Computed values

| Compound | Space group | Method | Mass density [g/cc] | ΔE vs. competing phases [meV atom⁻¹] | Cohesive energy [eV atom⁻¹] | Fermi-level density of states [per eV per atom] |
|---|---|---|---|---|---|---|
| orthorhombic W4CrFePtCu | Pbcm | DFT (r2SCAN) | 15.67 | 90 | 6.23 | 0.50 |